Calculated properties

compound & case & theory & theoretical energy band gap [eV] \\
\hline
alumotantite (AlTaO$_{4}$) & (010) surface, 5.6 Å thick layer & HSE06@PBE & 6.34 \\